First-principles data

When Cu2ZnSnS2Se2 [#5] is calculated with HISS, the mean electron effective mass is 0.16 electron masses.